We ran GGA-PBEsol on FeCoB in Fmmm and found that its density of states within about 0.4 eV of the Fermi level is 0.879 states/eV per atom, its spin polarisation near the Fermi level is -26.35 % and its largest spin moment on one atom is 1.734 μB.
We ran GFN1-xTB (tight binding) on ordered Ge₀.₁₂₅Si₀.₈₇₅ in No. 146 and found that its density of states within about 0.4 eV of the Fermi level is 0.232 states/eV per atom.